Within HSE06 hybrid DFT, a Fe-for-In substitution (Fe<sub>In</sub>) in melt-quenched amorphous InGaZnO<sub>4</sub> (remark: this method missed its lab check; a learned potential made the glass; only 3 of 6 sites gave a value) is found to have a σ[ε<sub>vert</sub>(0→+1) − E<sub>VBM</sub>] over sites of 0.14 eV.
melt-quenched amorphous Si<sub>2</sub>Te<sub>3</sub> was studied in r²SCAN+rVV10 (remark: a learned potential made the glass), where its electronic dielectric constant equals 9.08 and its ε<sub>static</sub> equals 11.5.
melt-quenched amorphous Hf<sub>19.2</sub>Sc<sub>17</sub>O<sub>63.8</sub> was studied in r²SCAN+rVV10 (remark: a learned potential made the glass), where its density ρ equals 7.03 g/cm3.
melt-quenched amorphous Si<sub>24.5</sub>Ca<sub>6.9</sub>Al<sub>5.1</sub>O<sub>63.5</sub> was studied in r2SCAN meta-GGA (remark: a learned potential made the glass), where its static k value equals 6.240.
melt-quenched amorphous AgSe<sub>9</sub> was studied in r²SCAN+rVV10 (remark: a learned potential made the glass; this method failed its lab check; its conductivities tend to be low), where its AF thermal conductivity at 300 K equals 0.148 W/m·K and its thermal diffusivity (300 K) equals 0.105 mm²/s.
Within a learned potential, amorphous Si90Y10 oxide is found to have a density ρ of 2.452 g/cm3, an atom density of 66.619 atoms/nm³ and a cation coordination number (average) of 4.191.
Within r²SCAN+rVV10, melt-quenched amorphous Hf<sub>21.9</sub>Ta<sub>9.8</sub>O<sub>68.3</sub> (remark: a learned potential made the glass; this method failed its lab check; its conductivities tend to be low) is found to have a κ<sub>AF</sub> at 100 K of 0.400 W/m·K, a κ<sub>AF</sub> at 150 K of 0.552 W/m·K, a κ<sub>AF</sub> at 200 K of 0.670 W/m·K, a κ<sub>AF</sub> at 250 K of 0.757 W/m·K, a κ<sub>AF</sub> at 400 K of 0.903 W/m·K and a κ<sub>AF</sub> at 500 K of 0.949 W/m·K.
Within r2SCAN meta-GGA, melt-quenched amorphous Si<sub>26.2</sub>Mg<sub>5.4</sub>Y<sub>4.3</sub>O<sub>64.2</sub> (remark: a learned potential made the glass) is found to have a static k value of 6.141.